When Ca4GeN4 (P-1) is calculated with r2SCAN, the splitting of the top two valence bands is 0.01 eV.

When C6H7O3F (P1) is calculated with r²SCAN+rVV10, the splitting of the top two valence bands is 0.38 eV.

When Ba(BF₄)F (Pmn2₁) is calculated with r2SCAN, the splitting of the top two valence bands is 0.00 eV.

We ran r2SCAN on RbBi(SeO4)2 (R-3) and found that its splitting of the top two valence bands is 0.44 eV.

We ran r²SCAN+rVV10 on BaPdS₂ (barium palladium sulfide) (Cmcm) and found that its splitting of the top two valence bands is 0.36 eV.

When Al₂MoO₆ (aluminum molybdenum oxide) (P4₂/mnm) is calculated with r2SCAN, the splitting of the top two valence bands is 0.37 eV.

We ran r2SCAN on LiNbO3 (P4mm) and found that its splitting of the top two valence bands is 0.00 eV.

We ran r²SCAN+rVV10 on PdH₂Br₆ (C2/c) and found that its splitting of the top two valence bands is 0.00 eV.

We ran r2SCAN on Y₆TeO₁₂ (R3̄) and found that its splitting of the top two valence bands is 0.00 eV.

We ran r²SCAN+rVV10 on KAgZn₂Cl₆ (potassium silver zinc chloride) (C2/c) and found that its splitting of the top two valence bands is 0.00 eV.

We ran r2SCAN on La4O4BrCl3 (P4mm) and found that its splitting of the top two valence bands is 0.00 eV.

We ran r2SCAN on RbTlBeF₄ (rubidium thallium beryllium fluoride) (P2₁/m) and found that its splitting of the top two valence bands is 0.00 eV.

When C8H9NO3 (P21) is calculated with r²SCAN+rVV10, the splitting of the top two valence bands is 0.06 eV.

When Se₂S (C2) is calculated with r²SCAN+rVV10, the splitting of the top two valence bands is 0.60 eV.

We ran r2SCAN on Hf₂ON₂ (C2/m) and found that its splitting of the top two valence bands is 0.16 eV.

When Rb2KInCl4 (P2/m) is calculated with r²SCAN+rVV10, the splitting of the top two valence bands is 1.86 eV.

We ran r²SCAN+rVV10 on BaPaTaS₆ (barium protactinium tantalum sulfide) (P3̄1c) and found that its splitting of the top two valence bands is 0.00 eV.

When Na₇H₅O (Cmcm) is calculated with r2SCAN, the splitting of the top two valence bands is 0.00 eV.

When elpasolite (dipotassium sodium aluminum hexafluoride) is calculated with r2SCAN, the splitting of the top two valence bands is 0.00 eV.

We ran r2SCAN on ε-silver vanadium oxide and found that its splitting of the top two valence bands is 0.10 eV.

When CaSn4Te5 (I4/mmm) is calculated with r²SCAN+rVV10, the splitting of the top two valence bands is 0.19 eV.

When AgRhS2 (P63/mmc) is calculated with r2SCAN, the splitting of the top two valence bands is 0.00 eV.

We ran r2SCAN on BaPtF (barium platinum fluoride) (R3̄m) and found that its splitting of the top two valence bands is 0.12 eV.

We ran r²SCAN+rVV10 on C₁₀H₈N₂S₂ (C222₁) and found that its splitting of the top two valence bands is 0.00 eV.

We ran r²SCAN+rVV10 on Na₂TbDyTe₄ (sodium terbium dysprosium telluride) (P2/m) and found that its splitting of the top two valence bands is 0.00 eV.

We ran r2SCAN on LuNb3(PO4)6 (R3) and found that its splitting of the top two valence bands is 0.00 eV.

When Ba₃Al₂Te₆ (barium aluminum telluride) (C2/c) is calculated with r²SCAN+rVV10, the splitting of the top two valence bands is 0.19 eV.

We ran r2SCAN on Na₂UO₂(P₂O₇) (Pna2₁) and found that its splitting of the top two valence bands is 0.00 eV.

We ran r2SCAN on germanium(II) sulfide (GeS) (P4₂/mnm) and found that its splitting of the top two valence bands is 0.00 eV.

When CrVO4-type aluminium orthophosphate is calculated with r2SCAN, the splitting of the top two valence bands is 0.34 eV.

We ran r2SCAN on Ba9Ge4O (I4/m) and found that its splitting of the top two valence bands is 0.06 eV.

We ran r2SCAN on Cs₂Li₂GeO₄ (P1̄) and found that its splitting of the top two valence bands is 0.01 eV.